First-principles data

Sr3Pd4Ge2 in C2/m by r2SCAN → avg. Im ε_inter for λ from 800 to 2500 nm 24
Cs₂NpS₂Cl₂ in I4/mmm by r²SCAN+rVV10 → V_zz(Cs) -2.88 ×10²¹ V/m², asymmetry parameter η of the Cs EFG tensor 0.01, magnitude of e²qQ/h at the Cs site 0.239 MHz, maximum cesium nuclear quadrupole resonance (NQR) frequency 0.051 MHz, V_zz(S) 1.27 ×10²¹ V/m², asymmetry parameter η of the S EFG tensor 0.16
Rb₃CdPu₂O₉ in Cm by r²SCAN shifted to the HSE06 gap → refractive index extrapolated to infinite wavelength 2.22, high-frequency dielectric constant 4.94, refractive index at a wavelength of 589 nm 2.39, static electronic birefringence 0.083, Δn at 589 nm 0.108, threshold energy for direct absorption of 1 per micrometer 2.40 eV
CsBeMnS3 in Cmcm by r2SCAN → ΔH_f -1.18 eV/atom
Y₃Pt₂ZnIn₃ in P6̄2m by r2SCAN → first-neighbor distance r(Zn–In) 2.76 Å, first-neighbor distance r(Pt–In) 2.89 Å, first-neighbor distance r(Y–Pt) 3.01 Å
Hf₂MnRu in P4/mmm, recoil-free γ-ray resonance absorption by ruthenium-99 by r2SCAN → Ru isomer shift relative to Ru metal 0.06 mm/s, signed quadrupole coupling constant (QCC) of Ru -0.25 mm/s, V_zz(Ru) -3.19 ×10²¹ V/m², asymmetry parameter η of the Ru EFG tensor 0.00
CaAgGa₃ in Cmcm by r2SCAN → CIE L* 81, redness (a*) -1, CIE b* 3, CIELAB chroma C* 3
Mg₇Al₂₂O₄₀ in Cm by r2SCAN → bulk modulus divided by modulus of rigidity 1.82, longitudinal sound velocity v_L 9.88 km/s, transverse sound velocity 5.57 km/s, mean sound velocity v_m 6.20 km/s, Debye temperature 875 K, minimum lattice thermal conductivity 2.6 W m⁻¹ K⁻¹
Co5IrGa6 in Cmmm by r2SCAN → DOS at E_F 0.27 per eV per atom
ErZn₃ in Pnma by r2SCAN → volume-normalised absorption cross-section of a small spherical particle in water over 400–700 nm 14 μm²/μm³, volume-normalised absorption cross-section of a small spherical particle in water over 700–1350 nm 4.7 μm²/μm³
Na₃TaF₈ in C2/c by r2SCAN → elastic stiffness C44 27.7 GPa, elastic stiffness C55 22.0 GPa, elastic stiffness C66 31.5 GPa, elastic stiffness C15 12.3 GPa, elastic stiffness C25 2.5 GPa, elastic stiffness C35 6.1 GPa
Nb4SnSiC2 in P-6m2 by r2SCAN → ΔH_f -0.54 eV/atom
La₄IrTe₃ in Cmmm by r²SCAN+rVV10 (remark: metallic, and in good metals electrons carry most of the heat) → longitudinal sound velocity v_L 3.58 km/s, transverse sound velocity 1.83 km/s, mean sound velocity v_m 2.05 km/s, Debye temperature 192 K, minimum lattice thermal conductivity 0.40 W m⁻¹ K⁻¹
La₃Pd₈Ag in R3m by r2SCAN → n(Ag 4d) per atom summed over filled states 9.8, mean energy of the filled silver 4d states measured from the Fermi level -4.62 eV
Tb2Al3Si2 in C2/m by r2SCAN → Tb 5d partial density of states at the Fermi level per eV per Tb atom 0.44, Al 3p partial density of states at the Fermi level per eV per Al atom 0.16, Si 3p partial density of states at the Fermi level per eV per Si atom 0.15
Pt₇InGe₂Bi₂ in I4/mmm by r2SCAN → volume-normalised absorption cross-section of a small spherical particle in water over 400–700 nm 14 μm²/μm³, volume-normalised absorption cross-section of a small spherical particle in water over 700–1350 nm 4.5 μm²/μm³
cubic perovskite RbCaH₃ by r2SCAN → effective mass of electrons 0.53 m_e
HgC₄N₂H₄Br₂ in Imma by r²SCAN+rVV10 → energy separation ΔE to the next valence band 0.30 eV
BaCaCdBr6 in P-31c by r²SCAN+rVV10 → V_zz(Ba) -0.20 ×10²¹ V/m², asymmetry parameter η of the Ba EFG tensor 0.00, magnitude of e²qQ/h at the Ba site 1.17 MHz, maximum barium nuclear quadrupole resonance (NQR) frequency 0.583 MHz, V_zz(Ca) 0.188 ×10²¹ V/m², asymmetry parameter η of the Ca EFG tensor 0.00
La2CuSn4 in Amm2 by r2SCAN → cell volume per atom 26.9 Å³/atom
La₃Au₂Ga₉ in Immm by r2SCAN → cell volume per atom 20.5 Å³/atom
Sr₈Au₂N in C2/m by r²SCAN+rVV10 → V_zz(N) 1.93 ×10²¹ V/m², asymmetry parameter η of the N EFG tensor 0.20, magnitude of e²qQ/h at the N site 0.952 MHz, maximum nitrogen nuclear quadrupole resonance (NQR) frequency 0.760 MHz
NaCe4S5 in I4/m by r2SCAN → ΔH_f -2.24 eV/atom
Sr3LuCrO6 in R-3c by HSE06 → calculated band-gap energy 4.79 eV